DFT results

1. Ag2ZnSiO4 (space group I-42m): MACE-MPA-0 (machine-learned potential) VRH shear modulus G 31.91 GPa, polycrystalline Young's modulus (Hill) 86.74 GPa, elastic constant C11 123.9 GPa, elastic constant C12 92.04 GPa, elastic constant C13 80.82 GPa, elastic constant C33 176.2 GPa
2. Cu2ZrAs2 (space group P-3m1): MACE-MPA-0 (machine-learned potential) VRH shear modulus G 26.19 GPa, polycrystalline Young's modulus (Hill) 72.25 GPa, elastic constant C11 173.9 GPa, elastic constant C12 66.44 GPa, elastic constant C13 62.42 GPa, elastic constant C33 166.3 GPa
3. Cu2YGaSe4 (space group I-42m): N12 VRH shear modulus G 12.29 GPa, polycrystalline Young's modulus (Hill) 34.48 GPa, elastic constant C11 75.58 GPa, elastic constant C12 64.00 GPa, elastic constant C13 50.33 GPa
4. Hg2Zn2Se3Te (space group C2): MACE-MPA-0 (machine-learned potential) VRH shear modulus G 16.91 GPa, polycrystalline Young's modulus (Hill) 44.95 GPa, Poisson's ratio from the Hill-averaged bulk and shear moduli 0.329, v_L (polycrystal) 3.187 km s⁻¹, aggregate shear-wave velocity V_S 1.610 km s⁻¹, Debye temperature (elastic) 175.9 K
5. La3AlS (space group Pm-3m): MACE-MPA-0 (machine-learned potential) VRH shear modulus G 21.10 GPa, polycrystalline Young's modulus (Hill) 55.63 GPa, elastic constant C11 111.0 GPa, elastic constant C12 21.06 GPa, elastic constant C44 12.01 GPa, Poisson's ratio from the Hill-averaged bulk and shear moduli 0.318
6. AgLi2LaP2 (space group P-3m1): DFT (PBEsol) VRH shear modulus G 25.37 GPa, polycrystalline Young's modulus (Hill) 67.85 GPa, elastic constant C11 130.9 GPa, elastic constant C12 38.27 GPa, elastic constant C13 37.11 GPa
7. CsAg2YCl6 (space group R-3): SevenNet-l3i5 (machine-learned potential) VRH shear modulus G 3.83 GPa, polycrystalline Young's modulus (Hill) 10.46 GPa, elastic constant C11 22.30 GPa, elastic constant C12 13.49 GPa, elastic constant C13 7.68 GPa, elastic constant C33 17.45 GPa
8. LaGe2NbO8 (space group I-4m2): DFT (PBEsol) VRH shear modulus G 61.60 GPa, polycrystalline Young's modulus (Hill) 165.2 GPa, elastic constant C11 300.5 GPa, elastic constant C12 58.58 GPa, elastic constant C13 119.0 GPa
9. MoPt4 (space group I4/m): PET-OMat-S (machine-learned potential) VRH shear modulus G 100.2 GPa, polycrystalline Young's modulus (Hill) 266.1 GPa, elastic constant C11 366.7 GPa, elastic constant C12 188.4 GPa, elastic constant C13 214.2 GPa, elastic constant C33 354.1 GPa
10. GaAlBSb3 (space group Imm2): PBEsol+D3(BJ)-ATM VRH shear modulus G 36.21 GPa, polycrystalline Young's modulus (Hill) 92.55 GPa, Poisson's ratio from the Hill-averaged bulk and shear moduli 0.278, calculated Vickers hardness (empirical relation) 5.467 GPa, v_L (polycrystal) 4.671 km s⁻¹, aggregate shear-wave velocity V_S 2.590 km s⁻¹
11. ZnCdAl2Br8 (space group P1): rVV10 VRH shear modulus G 6.99 GPa, polycrystalline Young's modulus (Hill) 17.77 GPa, Poisson's ratio from the Hill-averaged bulk and shear moduli 0.271
12. TaW3CN3 (space group Pmm2): PET-OMat-S (machine-learned potential) VRH shear modulus G 198.2 GPa, polycrystalline Young's modulus (Hill) 502.9 GPa, Poisson's ratio from the Hill-averaged bulk and shear moduli 0.269, v_L (polycrystal) 6.367 km s⁻¹, aggregate shear-wave velocity V_S 3.581 km s⁻¹, Debye temperature (elastic) 540.7 K
13. ordered InP0.5Sb0.5 (space group P3m1): DFT (PBEsol) VRH shear modulus G 22.97 GPa, polycrystalline Young's modulus (Hill) 59.98 GPa, elastic constant C11 82.75 GPa, elastic constant C12 39.25 GPa, elastic constant C13 29.24 GPa, elastic constant C33 102.8 GPa
14. Ca6Se5 (space group C2/m): DFT (PBEsol) VRH shear modulus G 29.56 GPa, polycrystalline Young's modulus (Hill) 72.51 GPa, highest Γ-point phonon frequency of the simulation cell 243.5 cm^-1, Poisson's ratio from the Hill-averaged bulk and shear moduli 0.226, v_L (polycrystal) 4.859 km s⁻¹, aggregate shear-wave velocity V_S 2.890 km s⁻¹
15. AgHg2Cu3 (space group P-3m1): PET-OMat-S (machine-learned potential) VRH shear modulus G 19.20 GPa, polycrystalline Young's modulus (Hill) 54.06 GPa, elastic constant C11 142.1 GPa, elastic constant C12 83.29 GPa, elastic constant C13 67.68 GPa, elastic constant C33 156.4 GPa
16. GaBP2 (space group P-4m2): PET-OMat-S (machine-learned potential) VRH shear modulus G 75.58 GPa, polycrystalline Young's modulus (Hill) 184.6 GPa, elastic constant C11 213.3 GPa, elastic constant C12 39.64 GPa, elastic constant C13 69.79 GPa, elastic constant C33 208.9 GPa
17. LaAuPb (space group P63mc): hybrid DFT (HSE06) VRH shear modulus G 38.19 GPa, polycrystalline Young's modulus (Hill) 96.49 GPa, elastic constant C11 128.2 GPa, elastic constant C12 62.82 GPa, elastic constant C13 38.29 GPa, elastic constant C33 92.63 GPa
18. PbSi5C4Ge2 (space group P3m1): SevenNet-0 (machine-learned potential) (remark: doubtful: it relaxed to a cell whose proportions differ from the given one's by over 8%) VRH shear modulus G 34.31 GPa, polycrystalline Young's modulus (Hill) 90.70 GPa, elastic constant C11 162.8 GPa, elastic constant C12 71.68 GPa, elastic constant C13 58.08 GPa, elastic constant C33 95.73 GPa
19. rhombohedral AlF3: DFT (PBEsol) VRH shear modulus G 62.56 GPa, polycrystalline Young's modulus (Hill) 124.3 GPa, elastic constant C11 110.7 GPa, elastic constant C12 -40.89 GPa, elastic constant C13 29.06 GPa, elastic constant C33 169.3 GPa
20. RbSrSbCl6 (space group P312): DFT (PBEsol) VRH shear modulus G 4.44 GPa, polycrystalline Young's modulus (Hill) 11.83 GPa, elastic constant C11 24.98 GPa, elastic constant C12 15.94 GPa, elastic constant C13 8.54 GPa
21. BaCu2Bi2 (space group P4/nmm): hybrid DFT (HSE06) VRH shear modulus G 21.52 GPa, polycrystalline Young's modulus (Hill) 56.71 GPa, elastic constant C11 74.28 GPa, elastic constant C12 46.20 GPa, elastic constant C13 38.72 GPa, elastic constant C33 72.03 GPa
22. LiCa2PO (space group P4/mmm): PBEsol+D3 VRH shear modulus G 60.88 GPa, polycrystalline Young's modulus (Hill) 143.9 GPa, elastic constant C11 181.7 GPa, elastic constant C12 35.19 GPa, elastic constant C13 28.46 GPa
23. Ag2SnS2Te (space group Imm2): DFT (PBEsol) VRH shear modulus G 14.01 GPa, polycrystalline Young's modulus (Hill) 38.66 GPa, Poisson's ratio from the Hill-averaged bulk and shear moduli 0.380, v_L (polycrystal) 3.612 km s⁻¹, aggregate shear-wave velocity V_S 1.587 km s⁻¹, Debye temperature (elastic) 179.6 K
24. Ga2Al2PSb3 (space group Amm2): DFT (PBEsol) VRH shear modulus G 32.11 GPa, polycrystalline Young's modulus (Hill) 81.22 GPa, Poisson's ratio from the Hill-averaged bulk and shear moduli 0.265, calculated Vickers hardness (empirical relation) 4.848 GPa, v_L (polycrystal) 4.667 km s⁻¹, aggregate shear-wave velocity V_S 2.639 km s⁻¹
25. In4AlP4Bi (space group Imm2): PET-OMat-S (machine-learned potential) VRH shear modulus G 23.17 GPa, polycrystalline Young's modulus (Hill) 60.84 GPa, Poisson's ratio from the Hill-averaged bulk and shear moduli 0.313, v_L (polycrystal) 4.146 km s⁻¹, aggregate shear-wave velocity V_S 2.163 km s⁻¹, Debye temperature (elastic) 238.8 K
26. Nb4B2SnS (space group P-6m2): PET-OMat-S (machine-learned potential) VRH shear modulus G 99.57 GPa, polycrystalline Young's modulus (Hill) 246.6 GPa, elastic constant C11 270.7 GPa, elastic constant C12 87.72 GPa, elastic constant C13 112.6 GPa, elastic constant C33 247.0 GPa
27. AlGa2PO7 (space group Cm): DFT (PBEsol) VRH shear modulus G 68.50 GPa, polycrystalline Young's modulus (Hill) 180.8 GPa, highest Γ-point phonon frequency of the simulation cell 1137 cm^-1, ΔE_mix vs. R3m Al3PO7 and R3m Ga3PO7 1.512 meV atom⁻¹, Poisson's ratio from the Hill-averaged bulk and shear moduli 0.320, v_L (polycrystal) 7.727 km s⁻¹
28. half-Heusler VCoGe: PET-OMAD-S (machine-learned potential) VRH shear modulus G 83.41 GPa, polycrystalline Young's modulus (Hill) 216.3 GPa, elastic constant C11 288.7 GPa, elastic constant C12 121.1 GPa, elastic constant C44 83.16 GPa, Poisson's ratio from the Hill-averaged bulk and shear moduli 0.296
29. NbRuP (space group F-43m): DFT (PBEsol) VRH shear modulus G 73.99 GPa, polycrystalline Young's modulus (Hill) 199.3 GPa, elastic constant C11 289.8 GPa, elastic constant C12 181.2 GPa, elastic constant C44 91.04 GPa
30. Sc2ZnSnO6 (space group R3): MACE-MPA-0 (machine-learned potential) VRH shear modulus G 59.84 GPa, polycrystalline Young's modulus (Hill) 157.6 GPa, elastic constant C11 252.3 GPa, elastic constant C12 124.2 GPa, elastic constant C13 86.18 GPa, elastic constant C33 207.7 GPa
31. NbAl2C2 (space group R-3m): PET-OMAD-S (machine-learned potential) VRH shear modulus G 78.24 GPa, polycrystalline Young's modulus (Hill) 201.3 GPa, elastic constant C11 359.9 GPa, elastic constant C12 94.02 GPa, elastic constant C13 70.65 GPa, elastic constant C33 248.7 GPa
32. ordered Ir2Ge0.5Si0.5 (space group P4/mmm): MACE-MPA-0 (machine-learned potential) VRH shear modulus G 79.13 GPa, polycrystalline Young's modulus (Hill) 213.4 GPa, elastic constant C11 336.0 GPa, elastic constant C12 227.1 GPa, elastic constant C13 142.5 GPa, elastic constant C33 411.8 GPa